{"formula": "AgCs2Br3Cl", "sg": "Amm2", "xc": "HSE06 hybrid DFT", "calculated bandgap energy [eV]": 1.36}
{"formula": "PdNi3Ti3As4", "sg": "Pm", "xc": "r2SCAN meta-GGA", "average atomic basin volume of titanium from Bader analysis [Å³]": 10.2, "average atomic basin volume of nickel from Bader analysis [Å³]": 12.7, "average atomic basin volume of palladium from Bader analysis [Å³]": 16.7, "average atomic basin volume of arsenic from Bader analysis [Å³]": 19.9}
{"formula": "Al3PtY", "sg": "Pnma", "xc": "r2SCAN meta-GGA", "optical absorption per unit volume of a small spherical particle in water between 400 and 700 nm [μm²/μm³]": 15, "optical absorption per unit volume of a small spherical particle in water between 700 and 1350 nm [μm²/μm³]": 6.5}
{"formula": "GaNb2Ti2C3", "sg": "P6_3/mmc", "xc": "r2SCAN meta-GGA", "lightness (L*)": 81, "redness (a*)": -4, "CIE 1976 b* coordinate": 12, "CIELAB chroma": 13}